Simulation summary

baddeleyite (zirconium(IV) oxide), complex of Ta replacing Zr and N replacing O (Ta_Zr–N_O), charge +1, spin 1/2, on the O site with 3 Zr at a mean 2.09 Å, about C1 symmetry, nucleus: Zr with 6 O at 2.06 to 2.25 Å and 1 N at 2.18 Å, 2.18 Å from the atom with the most spin by DD-PBE0 on HSE06 geometries (remark: hardly checked against measurements for such a metal; this charge is never the stable one; the isotropic part lacks core polarization) → Zr-91 spin-dipolar hyperfine constant A_dip (A∥ = A_iso + 2A_dip) -1.36 MHz
hafnium zirconate (HfZrO4) (Pc), complex of W replacing Hf and Sc replacing Hf (W_Hf–Sc_Hf), polar orthorhombic phase, Hf and Zr in alternate (001) planes, charge 0, spin 1/2, about C1 symmetry, nucleus: Zr with 7 O at 2.03 to 2.25 Å, 3.47 Å from the atom with the most spin by r2SCAN on HSE06 geometries (remark: hardly checked against measurements for such a metal; the isotropic part lacks core polarization; in a test radical the isotropic part was over 25% off the all-electron value) → Zr-91 spin-dipolar hyperfine constant A_dip (A∥ = A_iso + 2A_dip) -0.38 MHz